DFT results

reaction Rh(acac)(cod)(g) + 3/2 CH3CH(CH3)OH(g) → Rh(s) + 3/2 CH3C(CH3)O(g) + CH2CO(g) + 5 C2H4(g) + CO(g), acac: acetylacetonate, cod: 1,5-cyclooctadiene
functional: RPBE//rev-vdW-DF2
remark: this method missed its lab check, putting depositions too far uphill
electronic reaction energy ΔEr: 4.01 eV
ΔG_rxn (200 °C, each gas at 1 bar): -1.73 eV
ΔG_rxn (300 °C, each gas at 1 bar): -2.79 eV
ΔG_rxn (400 °C, each gas at 1 bar): -3.85 eV

Mo(C6H6)2(g) + 12 HCOOH(g) → Mo(s) + 24 CO(g) + 18 H2(g)
functional: rev-vdW-DF2
remark: this method missed its lab check, putting depositions too far uphill
electronic reaction energy ΔEr: 28.21 eV
ΔG_rxn (200 °C, each gas at 1 bar): 3.94 eV
ΔG_rxn (300 °C, each gas at 1 bar): -0.13 eV
ΔG_rxn (400 °C, each gas at 1 bar): -4.22 eV

net ALD reaction TiI4(g) + 2 Si2H6(g) → TiSi2(s) + 6 H2(g) + 2 SiI2(g)
functional: optB88-vdW//rev-vdW-DF2
remark: this method missed its lab check, putting depositions too far uphill
electronic reaction energy ΔEr: 2.54 eV
ΔG_rxn (200 °C, each gas at 1 bar): -0.46 eV
ΔG_rxn (300 °C, each gas at 1 bar): -1.02 eV
ΔG_rxn (400 °C, each gas at 1 bar): -1.58 eV

reaction 3 Al(N(CH3)2)3(g) + Ni(CH2CHCH2)Cp(g) → NiAl3(s) + 17/5 CpH(g) + 9 HCN(g) + 173/10 H2(g)
functional: RPBE//rev-vdW-DF2
remark: this method missed its lab check, putting depositions too far uphill
electronic reaction energy ΔEr: 19.32 eV
ΔG_rxn (200 °C, each gas at 1 bar): -1.80 eV
ΔG_rxn (300 °C, each gas at 1 bar): -5.30 eV
ΔG_rxn (400 °C, each gas at 1 bar): -8.82 eV

the reaction NbBr5(g) + 7 SiH4(g) → NbSi2(s) + 5 SiH3Br(g) + 13/2 H2(g)
functional: rev-vdW-DF2
remark: this method missed its lab check, putting depositions too far uphill
electronic reaction energy ΔEr: -2.05 eV
ΔG_rxn (200 °C, each gas at 1 bar): -4.12 eV
ΔG_rxn (300 °C, each gas at 1 bar): -4.51 eV
ΔG_rxn (400 °C, each gas at 1 bar): -4.92 eV

the reaction Ir(acac)3(g) + 9/2 Al(CH3)2Cl(g) → IrAl3(s) + 3/2 AlCl3(g) + 3 CH2CCHCCH(g) + 6 CO(g) + 27/2 H2(g) + 3 CH3(g), acac: acetylacetonate
functional: RPBE//rev-vdW-DF2
remark: this method missed its lab check, putting depositions too far uphill
electronic reaction energy ΔEr: 24.09 eV
ΔG_rxn (200 °C, each gas at 1 bar): 6.78 eV
ΔG_rxn (300 °C, each gas at 1 bar): 3.89 eV
ΔG_rxn (400 °C, each gas at 1 bar): 1.00 eV

reaction RuCp2(g) + 1/3 (CH3)3CNH2(g) → Ru(s) + 2 CpH(g) + 1/3 CH3CCH(g) + 1/3 HCN(g)
functional: RPBE//rev-vdW-DF2
remark: this method missed its lab check, putting depositions too far uphill
electronic reaction energy ΔEr: 1.62 eV
ΔG_rxn (200 °C, each gas at 1 bar): 0.28 eV
ΔG_rxn (300 °C, each gas at 1 bar): 0.02 eV
ΔG_rxn (400 °C, each gas at 1 bar): -0.22 eV

the reaction 1/3 [CuI]3(g) → Cu(s) + 1/2 I2(g)
functional: RPBE//rev-vdW-DF2
remark: this method missed its lab check, putting depositions too far uphill
electronic reaction energy ΔEr: 0.40 eV
ΔG_rxn (200 °C, each gas at 1 bar): 0.38 eV
ΔG_rxn (300 °C, each gas at 1 bar): 0.37 eV
ΔG_rxn (400 °C, each gas at 1 bar): 0.37 eV

decomposition of W(CO)6(g) into W(s) and 6 CO(g)
functional: optB88-vdW//rev-vdW-DF2
remark: this method missed its lab check, putting depositions too far uphill
electronic reaction energy ΔEr: 4.96 eV
ΔG_rxn (200 °C, each gas at 1 bar): 1.20 eV
ΔG_rxn (300 °C, each gas at 1 bar): 0.48 eV
ΔG_rxn (400 °C, each gas at 1 bar): -0.22 eV

reaction MoBr4(g) + 4 SiH3N(CH3)2(g) → MoSi2(s) + 4 HN(CH3)2(g) + 2 SiBr2(g) + 4 H2(g)
functional: optB88-vdW//rev-vdW-DF2
remark: this method missed its lab check, putting depositions too far uphill
electronic reaction energy ΔEr: 0.46 eV
ΔG_rxn (200 °C, each gas at 1 bar): -2.30 eV
ΔG_rxn (300 °C, each gas at 1 bar): -2.88 eV
ΔG_rxn (400 °C, each gas at 1 bar): -3.45 eV

the reaction 3 RhF6(g) + 17/2 SiH3N(CH3)2(g) → Rh3Si4(s) + 9/2 SiF4(g) + 17/2 HN(CH3)2(g) + 17/2 H2(g)
functional: r2SCAN+rVV10//rev-vdW-DF2
remark: this method missed its lab check, putting depositions too far uphill
electronic reaction energy ΔEr: -50.51 eV
ΔG_rxn (200 °C, each gas at 1 bar): -55.38 eV
ΔG_rxn (300 °C, each gas at 1 bar): -56.44 eV
ΔG_rxn (400 °C, each gas at 1 bar): -57.50 eV

reaction 2 Ni(Me-amd)2(g) + SiH2Cl2(g) → Ni2Si(s) + 3 HMe-amd(g) + CH3NCCH2(g) + HCN(g) + 2 HCl(g), HMe-amd: N,N'-dimethylacetamidine, Me-amd: N,N'-dimethylacetamidinate
functional: RPBE//rev-vdW-DF2
remark: this method missed its lab check, putting depositions too far uphill
electronic reaction energy ΔEr: 0.22 eV
ΔG_rxn (200 °C, each gas at 1 bar): -2.82 eV
ΔG_rxn (300 °C, each gas at 1 bar): -3.41 eV
ΔG_rxn (400 °C, each gas at 1 bar): -4.00 eV

reaction 2 Al(CH3CH(CH2)CH3)3(g) + IrCp(CO)2(g) → IrAl(s) + AlCp(g) + 6 CH3C(CH2)CH3(g) + 2 CO(g) + 3 H2(g)
functional: RPBE//rev-vdW-DF2
remark: this method missed its lab check, putting depositions too far uphill
electronic reaction energy ΔEr: 2.88 eV
ΔG_rxn (200 °C, each gas at 1 bar): -4.36 eV
ΔG_rxn (300 °C, each gas at 1 bar): -5.66 eV
ΔG_rxn (400 °C, each gas at 1 bar): -6.95 eV

reaction Ir(acac)(CO)2(g) → Ir(s) + 3/2 C2H2(g) + 4 CO(g) + 2 H2(g), acac: acetylacetonate
functional: r2SCAN+rVV10//rev-vdW-DF2
remark: this method missed its lab check, putting depositions too far uphill
electronic reaction energy ΔEr: 8.64 eV
ΔG_rxn (200 °C, each gas at 1 bar): 3.30 eV
ΔG_rxn (300 °C, each gas at 1 bar): 2.36 eV
ΔG_rxn (400 °C, each gas at 1 bar): 1.42 eV

reaction TaCl5(g) + 9/2 SiH3N(CH3)2(g) → TaSi2(s) + 9/2 CH3NCH2(g) + 5/2 SiCl2(g) + 9 H2(g)
functional: r2SCAN+rVV10//rev-vdW-DF2
remark: this method missed its lab check, putting depositions too far uphill
electronic reaction energy ΔEr: 9.93 eV
ΔG_rxn (200 °C, each gas at 1 bar): 2.34 eV
ΔG_rxn (300 °C, each gas at 1 bar): 1.01 eV
ΔG_rxn (400 °C, each gas at 1 bar): -0.34 eV

the reaction 4 Al3Ti(s) + TiCpCl3(g) → AlCl3(s) + 5 TiC(s) + 11 Al(s) + 5/2 H2(g)
functional: RPBE//rev-vdW-DF2
remark: this method missed its lab check, putting depositions too far uphill
electronic reaction energy ΔEr: -0.42 eV
ΔG_rxn (200 °C, each gas at 1 bar): -1.65 eV
ΔG_rxn (300 °C, each gas at 1 bar): -1.77 eV
ΔG_rxn (400 °C, each gas at 1 bar): -1.90 eV

reaction 6 AlH3(N(CH3)3)(g) + 4 Ti(CH3)Cl3(g) → TiAl2(s) + 3 TiCl4(g) + 4 AlH2(CH3)(g) + 6 N(CH3)3(g) + 5 H2(g)
functional: r2SCAN+rVV10//rev-vdW-DF2
remark: this method missed its lab check, putting depositions too far uphill
electronic reaction energy ΔEr: 3.23 eV
ΔG_rxn (200 °C, each gas at 1 bar): -2.24 eV
ΔG_rxn (300 °C, each gas at 1 bar): -3.28 eV
ΔG_rxn (400 °C, each gas at 1 bar): -4.32 eV

reaction 3/2 [NiCl2]2(g) + SiCl4(g) + 5 H2(g) → Ni3Si(s) + 10 HCl(g)
functional: optB88-vdW//rev-vdW-DF2
remark: this method missed its lab check, putting depositions too far uphill
electronic reaction energy ΔEr: -0.72 eV
ΔG_rxn (200 °C, each gas at 1 bar): -2.06 eV
ΔG_rxn (300 °C, each gas at 1 bar): -2.34 eV
ΔG_rxn (400 °C, each gas at 1 bar): -2.62 eV

reaction 1/2 Ni2Si(s) + Si2Cl6(g) → NiSi(s) + 3/2 SiCl4(g)
functional: RPBE//rev-vdW-DF2
remark: not checked against measurements
electronic reaction energy ΔEr: -0.27 eV
ΔG_rxn (200 °C, each gas at 1 bar): -0.53 eV
ΔG_rxn (300 °C, each gas at 1 bar): -0.57 eV
ΔG_rxn (400 °C, each gas at 1 bar): -0.61 eV

the reaction RhCp(CO)2(g) + 3/2 SiH2Cl2(g) → RhSi(s) + CpH(g) + 1/2 SiCl2(g) + 2 CO(g) + 2 HCl(g)
functional: rev-vdW-DF2
remark: this method missed its lab check, putting depositions too far uphill
electronic reaction energy ΔEr: 1.84 eV
ΔG_rxn (200 °C, each gas at 1 bar): -0.20 eV
ΔG_rxn (300 °C, each gas at 1 bar): -0.60 eV
ΔG_rxn (400 °C, each gas at 1 bar): -0.99 eV

reaction Ni(tmeda)Cl2(g) + 2 SiH3CH3(g) → NiSi2(s) + tmeda(g) + C2H2(g) + 4 H2(g) + 2 HCl(g), tmeda: tetramethylethylenediamine
functional: RPBE//rev-vdW-DF2
remark: this method missed its lab check, putting depositions too far uphill
electronic reaction energy ΔEr: 3.25 eV
ΔG_rxn (200 °C, each gas at 1 bar): -0.38 eV
ΔG_rxn (300 °C, each gas at 1 bar): -1.00 eV
ΔG_rxn (400 °C, each gas at 1 bar): -1.64 eV

the reaction Mo(s) + MoBr4(g) → 2 MoBr2(s)
functional: RPBE//rev-vdW-DF2
remark: this method missed its lab check, putting depositions too far uphill
electronic reaction energy ΔEr: -1.09 eV
ΔG_rxn (200 °C, each gas at 1 bar): 0.12 eV
ΔG_rxn (300 °C, each gas at 1 bar): 0.36 eV
ΔG_rxn (400 °C, each gas at 1 bar): 0.59 eV

reaction CoCp(CO)2(g) + 4 SiH3Cl(g) → CoSi2(s) + 2 SiCl2(g) + 5/2 C2H2(g) + 2 CO(g) + 6 H2(g)
functional: RPBE//rev-vdW-DF2
remark: this method missed its lab check, putting depositions too far uphill
electronic reaction energy ΔEr: 7.63 eV
ΔG_rxn (200 °C, each gas at 1 bar): 2.24 eV
ΔG_rxn (300 °C, each gas at 1 bar): 1.25 eV
ΔG_rxn (400 °C, each gas at 1 bar): 0.25 eV

reaction 2 RuCp2(g) + 3 SiH2I2(g) → Ru2Si3(s) + 10 C2H2(g) + 3 H2(g) + 3 I2(g)
functional: RPBE//rev-vdW-DF2
remark: this method missed its lab check, putting depositions too far uphill
electronic reaction energy ΔEr: 20.28 eV
ΔG_rxn (200 °C, each gas at 1 bar): 11.18 eV
ΔG_rxn (300 °C, each gas at 1 bar): 9.49 eV
ΔG_rxn (400 °C, each gas at 1 bar): 7.78 eV

reaction 9 Cu(dmap)2(g) + 22 [Al(CH3)2Cl]2(g) → Cu9Al4(s) + 18 Al(dmap)(CH3)2(g) + 22 Al(CH3)Cl2(g) + 30 CH3(g), dmap: 1-dimethylamino-2-propoxide
functional: r2SCAN+rVV10//rev-vdW-DF2
remark: this method missed its lab check, putting depositions too far uphill
electronic reaction energy ΔEr: 37.43 eV
ΔG_rxn (200 °C, each gas at 1 bar): 5.51 eV
ΔG_rxn (300 °C, each gas at 1 bar): -0.34 eV
ΔG_rxn (400 °C, each gas at 1 bar): -6.14 eV

reaction 12 CoSi2(s) + Co(Me-amd)2(g) → Si3N4(s) + 13 CoSi(s) + 8 SiC(s) + 9 H2(g), Me-amd: N,N'-dimethylacetamidinate
functional: rev-vdW-DF2
remark: this method missed its lab check, putting depositions too far uphill
electronic reaction energy ΔEr: -10.96 eV
ΔG_rxn (200 °C, each gas at 1 bar): -15.89 eV
ΔG_rxn (300 °C, each gas at 1 bar): -16.53 eV
ΔG_rxn (400 °C, each gas at 1 bar): -17.17 eV

reaction TiBr4(g) + 1/2 Si2Cl6(g) + 7/2 H2(g) → TiSi(s) + 4 HBr(g) + 3 HCl(g)
functional: r2SCAN+rVV10//rev-vdW-DF2
remark: this method missed its lab check, putting depositions too far uphill
electronic reaction energy ΔEr: 5.79 eV
ΔG_rxn (200 °C, each gas at 1 bar): 4.33 eV
ΔG_rxn (300 °C, each gas at 1 bar): 4.04 eV
ΔG_rxn (400 °C, each gas at 1 bar): 3.76 eV

reaction Pt(CH3)2(cod)(g) + SiH3CH3(g) → PtSi(s) + 11/2 C2H2(g) + 13/2 H2(g), cod: 1,5-cyclooctadiene
functional: r2SCAN+rVV10//rev-vdW-DF2
remark: this method missed its lab check, putting depositions too far uphill
electronic reaction energy ΔEr: 14.16 eV
ΔG_rxn (200 °C, each gas at 1 bar): 5.81 eV
ΔG_rxn (300 °C, each gas at 1 bar): 4.39 eV
ΔG_rxn (400 °C, each gas at 1 bar): 2.95 eV

reaction 3 Mo(PF3)6(g) + 4/3 SiH3Cl(g) → Mo3Si(s) + 1/3 SiCl4(g) + 18 PF3(g) + 2 H2(g)
functional: optB88-vdW//rev-vdW-DF2
remark: this method missed its lab check, putting depositions too far uphill
electronic reaction energy ΔEr: 8.24 eV
ΔG_rxn (200 °C, each gas at 1 bar): -5.38 eV
ΔG_rxn (300 °C, each gas at 1 bar): -7.93 eV
ΔG_rxn (400 °C, each gas at 1 bar): -10.44 eV

reaction 3 Ir(C2H4)2Cp(g) + 5/3 Si3H8(g) → Ir3Si5(s) + 3 CpH(g) + 6 C2H4(g) + 31/6 H2(g)
functional: optB88-vdW//rev-vdW-DF2
remark: this method missed its lab check, putting depositions too far uphill
electronic reaction energy ΔEr: -5.94 eV
ΔG_rxn (200 °C, each gas at 1 bar): -12.04 eV
ΔG_rxn (300 °C, each gas at 1 bar): -13.23 eV
ΔG_rxn (400 °C, each gas at 1 bar): -14.40 eV

reaction RuF5(g) + 9/2 SiHCl3(g) → RuSi(s) + 9/4 SiCl4(g) + 5/4 SiF4(g) + 9/2 HCl(g)
functional: r2SCAN+rVV10//rev-vdW-DF2
remark: this method missed its lab check, putting depositions too far uphill
electronic reaction energy ΔEr: -8.53 eV
ΔG_rxn (200 °C, each gas at 1 bar): -9.66 eV
ΔG_rxn (300 °C, each gas at 1 bar): -9.88 eV
ΔG_rxn (400 °C, each gas at 1 bar): -10.10 eV

reaction 1/2 NiSi(s) + Si2Cl6(g) → 1/2 NiSi2(s) + 3/2 SiCl4(g)
functional: rev-vdW-DF2
remark: not checked against measurements
electronic reaction energy ΔEr: -0.10 eV
ΔG_rxn (200 °C, each gas at 1 bar): -0.37 eV
ΔG_rxn (300 °C, each gas at 1 bar): -0.42 eV
ΔG_rxn (400 °C, each gas at 1 bar): -0.46 eV